DFT results

| compound | symmetry | method | calculated bandgap [eV] |
|---|---|---|---|
| Ir2Rh | I4/mmm | PBEsol | 0.00 |